When Pb1 S4 Sc2 in Pnma (temperature: 300) is calculated with Boltzmann equation in PET-OMAD, on a structure that the potential relaxed and DFT didn't, the average phonon thermal conductivity at room temperature from Boltzmann transport with an ML potential is 1.10 W/m·K, the largest principal value of the lattice thermal conductivity tensor at room temperature (machine learning interatomic potential, phonon BTE) is 1.77 W/m·K, the smallest eigenvalue of κ_lat (ML potential, phonon BTE, T = 300 K) is 0.75 W/m·K, the lattice thermal conductivity anisotropy ratio κ_max/κ_min at room temperature (BTE, machine-learned potential) is 2.38, the orientation-averaged phonon thermal conductivity at room temperature excluding phonon-isotope scattering (BTE with MLIP force constants) is 1.10 W/m·K and the average phonon linewidth as a percentage of frequency at room temperature from a BTE calculation with a machine learning potential (MLP) is 4.4 %.

When Ag1 Cl2 I1 in Ibam is calculated with r²SCAN+D4, the mean atomic volume is 31 Å3/atom.

When Ba1 P4 Pd4 in I4/m is calculated with DFT (r2SCAN), the mean atomic volume is 20 Å3/atom.

We ran DFT (r2SCAN) on Mn1 Te2 Tl1 in I4̄m2 and found that its total magnetic moment per atom is 1.0 μB per atom.